1. Mg at the Σ3 (112)[1-10] symmetric tilt grain boundary (coherent twin) in bcc Mo, substituting for Mo, 1.37 solute atoms per nm²: r²SCAN + Landauer transport (remark: this method missed its lab check on pure metals' clean boundaries; the solute hardly binds there; the solute's site lies off the boundary plane; may not be converged) increase in resistance-area product over the clean boundary 0.093 fΩ m², resistance-area product 0.753 fΩ m², average electron reflection coefficient 47.5 %, specific Landauer conductance (per unit area) 0.6304 ×10¹⁵ S/m²
2. O solute at the Σ9 (114)[1-10] STGB in fcc Cu, interstitial, 3.69 solute atoms per nm²: r²SCAN + Landauer transport (remark: this method missed its lab check on pure metals' clean boundaries; a lower structure may exist; may not be converged) increase in resistance-area product over the clean boundary 0.304 fΩ m², resistance-area product 0.421 fΩ m², average electron reflection coefficient 32.3 %, specific Landauer conductance (per unit area) 0.7668 ×10¹⁵ S/m²
3. W at a (10-12)[1-210] STGB in hcp Ru, substituting for Ru, 2.92 solute atoms per nm²: r²SCAN + Landauer transport (remark: this method missed its lab check on pure metals' clean boundaries; may not be converged) increase in resistance-area product over the clean boundary -0.002 fΩ m², resistance-area product 0.542 fΩ m², average electron reflection coefficient 48.5 %, specific Landauer conductance (per unit area) 0.8955 ×10¹⁵ S/m²
4. cobalt at a Σ5 (001) twist grain boundary in face-centered cubic rhodium, substituting for Rh, 2.77 solute atoms per nm²: LDA + Landauer transport (remark: the same calculation in r2SCAN missed its lab check on pure metals' clean boundaries; what a magnetic solute adds depends strongly on the functional; may not be converged) increase in resistance-area product over the clean boundary 0.043 fΩ m², resistance-area product 0.463 fΩ m², average electron reflection coefficient 52.3 %, specific Landauer conductance (per unit area) 1.130 ×10¹⁵ S/m²
5. CsCl-type NiAl Σ5(210)[001] STGB decorated with O interstitials, 1.36 solute atoms per nm²: PBEsol + Landauer transport (remark: the same calculation in r2SCAN missed its lab check on pure metals' clean boundaries; may not be converged) increase in resistance-area product over the clean boundary 0.068 fΩ m², resistance-area product 0.851 fΩ m², average electron reflection coefficient 46.5 %, specific Landauer conductance (per unit area) 0.5469 ×10¹⁵ S/m²